| Crystal | Symmetry | Method | Lattice parameter a [Å] | c lattice constant [Å] | Theoretical density [g/cm³] | Average nearest-neighbour interatomic distance [Å] |
|---|---|---|---|---|---|---|
| In3PAs2 | I4/mmm, #139 | r2SCAN | 3.978 | 16.89 | 6.527 | 2.778 |